{"compound": "KMg2InSe2S2", "space_group": "Fmm2", "method": "DFT (r2SCAN)", "static dielectric constant ε_0": 7.5}
{"compound": "ordered Mg0.25Cd0.5Zn0.25Se", "space_group": "Pm", "system": "pressurized to 1 GPa", "method": "hybrid DFT (HSE06)", "calculated electronic band gap [eV]": 2.14}
{"compound": "AlGa2In3Sb6", "space_group": "C222", "method": "mBEEF", "remark": "doubtful: the gap is so narrow that the bands may be crossed or inverted", "calculated E_g^dir [eV]": 0.122}
{"compound": "LaRu2Ga2B", "space_group": "P4/mmm", "method": "WC", "calculated electronic band gap [eV]": 0.00}
{"compound": "AgNaSe6Sr2Y2", "space_group": "Amm2", "method": "DFT (r2SCAN)", "remark": "without LO-TO splitting", "highest optical phonon frequency at Γ [cm-1]": 283}
{"compound": "C2SiTi", "space_group": "P6_3mc", "system": "pressurized to 10 GPa", "method": "DFT (PBEsol)", "remark": "without LO-TO splitting", "highest optical phonon frequency at Γ [cm-1]": 830}
{"compound": "GaSbSn", "space_group": "P-3m1", "method": "MS1", "volume per atom [A^3/atom]": 31.3}
{"compound": "F6MgTi", "space_group": "Fm-3m", "method": "DFT-LDA", "remark": "doubtful", "electron effective mass m* [m0]": 5.42}
{"compound": "Al3InLa3Mg2Y3", "space_group": "Imm2", "method": "DFT (r2SCAN)", "calculated electronic band gap [eV]": 0.00}
{"compound": "Br5ClNa2Th", "space_group": "Cm", "method": "r²SCAN+D3(BJ)", "volume per atom [A^3/atom]": 32.3}
{"compound": "F6LiRu", "space_group": "P312", "method": "DFT (r2SCAN)", "calculated electronic band gap [eV]": 1.85}
{"compound": "L12 Ni3Ti", "method": "r²SCAN+rVV10", "average DOS within approximately ±0.4 eV of the Fermi level [states/eV per atom]": 0.661}
{"compound": "O4PTa", "space_group": "Amm2", "method": "r²SCAN+D3(BJ)-ATM", "average ε_∞": 3.776, "direction-averaged n(0)": 1.943}
{"compound": "C2HfSb2Sc3", "space_group": "P3m1", "method": "DFT (r2SCAN)", "remark": "doubtful", "electrical resistivity at 300 K [uOhm cm]": 63.9}
{"compound": "CeGa6Ir2La", "space_group": "Amm2", "system": "+1% (001) biaxial strain", "method": "hybrid DFT (HSE06)", "average DOS within approximately ±0.2 eV of the Fermi level [states/eV per atom]": 0.568, "total energy per atom referenced to zero strain [meV per atom]": 1.091, "average of the two in-plane principal stresses (tension taken as positive) [GPa]": 0.913}
{"compound": "AgCuIn2Te4", "space_group": "I-4", "system": "pressurized to 4 GPa", "method": "PBE0", "volume per atom [A^3/atom]": 29.9}